When atomic O adsorbed on Ru(0001) precovered with 13.8 O per nm² (1.02 nm² cell) is calculated with rev-vdW-DF2, the shortest O-Ru distance (adsorbate O, surface Ru) is 1.97 Å.